DFT results

compound; symmetry; system; theory; magnetization M [Bohr magnetons per atom]
Na₂SrV₄; Ima2; -; GGA-PBE; 0.0
RbCuAlN₂; P4̄m2; biaxial ε_∥ = +0.5%, (001) plane; LDA; 0.0
KCrMnO₄; Pnma; -; r²SCAN; 0.9
CoTa2O6; P42/mnm; +1.5% uniaxial strain along [100], other dimensions held; RPBE; 0.3